compound, symmetry, system, method, remark, result
Ir(CH3C(O)CC(CH3)O)* on Ir(211), -, -, optB88-vdW//rev-vdW-DF2, the same calculation in rev-vdW-DF2 missed its lab check, "ΔEf [Ir(s), CH4(g), H2O(g), H2(g) reference] 4.23 eV"
α-Al2O3, R-3c, "interstitial O next to interstitial O, charge +1, spin 1/2, about C1 symmetry, nucleus: O with 1 O at 1.33 Å and 1 Al at 1.77 Å, part of the defect and with the most spin", HSE06 hybrid DFT, -, ¹⁷O A-tensor eigenvalue of smallest magnitude 55.3 MHz; ¹⁷O principal hyperfine coupling constant (middle by magnitude) 56.8 MHz; ¹⁷O HFC principal value Aii (greatest in magnitude) -250 MHz; A_iso^core(¹⁷O) 85.2 MHz
gas-phase dissociative electron attachment e⁻ + In(dmp) → In⁻ + dmp, -, dmp: 3-dimethylaminopropyl, CCSD(T)//ωB97X-D3(BJ), not checked against measurements; an atom's spin-orbit lowering may be too small, thermochemical threshold at 0 K 2.23 eV
wurtzite GaN, P63mc, "Fe on Ga's site next to a vacancy of N, charge +2, spin 2, about Cs symmetry, nucleus: Ga with 4 N at 1.92 to 1.95 Å, 3.24 Å from the atom with the most spin", r²SCAN on HSE06 geometries, the isotropic part lacks core polarization; in a test radical the isotropic part was over 25% off the all-electron value, ⁶⁹Ga isotropic hyperfine coupling 16.2 MHz; axial hyperfine coupling constant b of ⁶⁹Ga (with A∥ = a + 2b) 1.48 MHz
amorphous Hf2Si2O5N2, -, "reaction Si-N + NH3 → Si-NH2 + H-N of one molecule with one Si-N bond, at one 1.69 Å bond picked as typical, with the attacked Si bonded to 2 O and 2 N, and the leaving N to 3 Si at angles of 120° and 151° to the bond", transition-state theory on r²SCAN+rVV10, "not checked against measurements; a learned potential made the glass; other bonds change too; may be several orders of magnitude too high; the search is unsure in glasses with a metal; includes the molecule's move from another atom, where it may react more easily; the attacked bond doesn't fully break; no tunnelling or back reaction", "log10(k/s⁻¹) at 25 °C, with the molecule already next to the bond -51.4"
the gas-phase dissociative electron attachment e⁻ + PbI3 → PbI2⁻ + I, -, -, r²SCAN-D4//ωB97X-D3(BJ), not checked against measurements, thermochemical threshold at 0 K -1.23 eV
Au, Fm-3m, As on Au's site at the intrinsic stacking fault on (111), r²SCAN (VASP), not checked against measurements, "E_seg at the site nearest the fault plane, negative for binding -0.074 eV"
gas-phase fragmentation of the WOCl3⁻ anion to WCl3⁻ and atomic oxygen, -, -, ωB97M-V//ωB97X-D3(BJ), not checked against measurements, E_diss at 0 K 7.54 eV
ionization of the monoanion [Ir(OH)5(H2O)]⁻ to the dianion [Ir(OH)6]²⁻ and H⁺ in aqueous media, -, -, PBE0-D3(BJ)/SMD//B3LYP-D4 with 12 explicit outer waters, the same calculation in ωB97M-V/SMD missed its lab check; the method's mean absolute error on like measurements is 2.2 log units, negative base-10 logarithm of the acid dissociation constant at 25 °C 7.2
"P-doped silica glass (PSG, atomic P/Si = 1/8, Si32P4O74 supercell)", -, "reaction Si-O + HCl → Si-Cl + H-O of one molecule with one Si-O bond, averaged over 3 representative bonds", rev-vdW-DF2 on r²SCAN+rVV10 geometries, the same calculation in r2SCAN+rVV10 missed its lab check on reaction energies; the glass is a bond-switching model, energy of the product minus that of the free molecule plus the empty glass 0.82 eV
thermal ALD of TaSi2 on Si-terminated TaSi2(10-12) using TaCl5 and then SiH2Cl2, -, "doses: 10 Pa for 2 s then 100 Pa for 10 s, with 5 s purges", a mean-field microkinetic model on RPBE//rev-vdW-DF2 (worse than guessing on published processes), "this model missed its lab check; some by-products' volatility is assumed; saturation is unsure, as dense layers rebuild the surface; no growth of TaSi2; that may be false, as this functional puts deposition too far uphill; not yet steady", net growth per cycle (GPC) of Si at 100 °C -0.018 atoms/nm²; net growth per cycle (GPC) of Ta at 100 °C 0.00 atoms/nm²
"EtOH adsorbed on amorphous Si2N2O with 1.7 NH2, 3.4 OH and 3.4 NH per nm²", -, "coverage 0.85 per nm², intact", r²SCAN+rVV10, "one small patch, and a learned potential made the glass; the surface is metastable, as it has a lower form", shortest H···O hydrogen-bond distance (surface O-H donor) 1.68 Å; largest change in d(O–H) from the free to the adsorbed molecule 0.020 Å; largest change in d(C–O) from the free to the adsorbed molecule 0.011 Å
gas-phase reaction Ti(OEt)4 → Ti(OH)(OEt)3 + C2H4, -, -, ωB97M-V//PBE0-D3(BJ), not checked against measurements, reaction enthalpy at 298 K 60.1 kJ mol⁻¹; Gibbs free energy of reaction at 298 K and 1 bar 14 kJ mol⁻¹; Gibbs free energy of reaction at 500 K and 1 bar -21 kJ mol⁻¹; Gibbs free energy of reaction at 700 K and 1 bar -57 kJ mol⁻¹
non-crystalline Si3N4 with 4.3 surface NH2 and 4.3 surface NH per square nanometer, -, "reaction [C4H7O2]* + Hf(NMe2)4 → NMe2* + [C4H7O2]Hf(NMe2)3 (Hf(NMe2)4 = tetrakis(dimethylamido)hafnium) at a full inhibitor layer of butanoic acid (bound by nPrCOOH + NH2* → C4H7O2* + NH3; 4.3 per nm²), less one molecule per cell,, at a gas pressure of 10 Pa, in a 1.16 nm² simulation cell", transition-state theory on rev-vdW-DF2//r²SCAN+rVV10, not checked against measurements; a higher saddle may lie on the way; its edge-sharing tetrahedra may be unusually reactive; one patch of a glass that a learned potential made; the slab has a lower form; with estimated vibrations, log10[k(250 °C)/s⁻¹] for the adsorbed precursor state reacting -20.9
"Sn-segregated Cu(111)/wz-AlN(000-1) coincidence interface, N-terminated", -, "areal solute density 1/0.72 nm⁻², commensurate 13:9 surface cells, θ = 13.9°, ε(AlN) = -2.2%, -2.2%", DFT (PBEsol), "not checked against measurements; an idealized interface, with no sites tried inside the AlN", min E_seg vs. substitutional solute in bulk Cu (E_seg < 0: segregation favored) -0.95 eV
hydrogenated amorphous carbon (a-C:H) with 36% H (modelled as C96H54), -, "one N2 molecule, at one cell's lowest site, centred 2.69 Å from the nearest atom of the undisturbed glass, closest contact N to H 2.62 Å, at rest", r²SCAN+rVV10, "the glass is a bond-switching model; for the intact gas, which may also react with the glass", Bader charge q_mol of the molecule -0.02 e; guest molecule bond length 1.113 Å; max. glass-atom displacement 0.09 Å; strain energy stored in the glass 0.00 eV